clean (0001) facet of Ru, reaction Ta(NtBu)(NMe2)3 → Ta(NtBu)(NMe2)2* + NMe2* (Ta(NtBu)(NMe2)3 = (tert-butylimido)tris(dimethylamido)tantalum), 1.01 nm² periodic slab model by r2SCAN+rVV10 (remark: crowded by its periodic images) => d_TS(Ta–N) of the bond cleaved in the reaction 3.17 Å, lower bound on the saddle-point imaginary frequency 54 1/cm